First-principles data

According to HSE06+D3(BJ), C6H2I2N2O [#19] (remark: doubtful: it includes the strain energy of another functional's geometry) has an E_form of 0.2 eV per atom.
At the HSE level, TaAsTe [P4/nmm] (remark: doubtful: it includes the strain energy of another functional's geometry) shows an E_form of -0.2 eV per atom.
At the rVV10 level, Rh1 Sc1 Si1 [#62] (remark: doubtful: it includes the strain energy of another functional's geometry) shows an E_form of -1.0 eV per atom.
At the HSE level, ordered Ag2Se0.5S0.5 [#166] (remark: doubtful: it includes the strain energy of another functional's geometry) shows an E_form of 0.0 eV per atom.
According to r²SCAN+rVV10, Pd7Ge [Fm-3m] has an E_form of -0.2 eV per atom.
At the rVV10 level, C7H6N4O [#2] (remark: doubtful: the cell isn't fully relaxed) shows an E_form of 0.0 eV per atom.
According to r²SCAN, Co1 Nb1 Si2 Zr1 [#12] has an E_form of -0.8 eV per atom.
At the rev-vdW-DF2 level, As1 Cu1 N2 [#1] (remark: doubtful: it includes the strain energy of another functional's geometry) shows an E_form of 0.6 eV per atom.
At the OFR2 level, Ag1 Br4 Cu1 Zn1 [#1] (P1 ordering, 50% unlike pairs) (remark: doubtful: it includes the strain energy of another functional's geometry) shows an E_form of -0.7 eV per atom.
At the PET-OMat-S (machine-learned potential) level, MnFe4Pt4Ni [P4mm] shows an E_form of -0.2 eV per atom.
At the vdW-DF-cx level, fluorite-type SnO2 (remark: doubtful: it includes the strain energy of another functional's geometry) shows an E_form of -1.7 eV per atom. Measurements on SnO2 (tetragonal, P42/mnm) find a formation enthalpy of -580.7 kJ/mol (298 K).
According to r²SCAN+rVV10, Ag1 Bi4 Ni1 [#123] (remark: doubtful: it includes the strain energy of another functional's geometry) has an E_form of 0.1 eV per atom.
According to r²SCAN, Co2PtPdNi4 [Pmm2] has an E_form of 0.0 eV per atom.
According to rVV10, Ge2 Ni2 Np1 [#139] (remark: not the ground state) has an E_form of -0.4 eV per atom.
According to RPA@r²SCAN, P2 Ta1 [#191] has an E_form of 0.3 eV per atom.
According to LDA, RbIBr6 [R-3m] (remark: doubtful: it includes the strain energy of another functional's geometry) has an E_form of -0.8 eV per atom.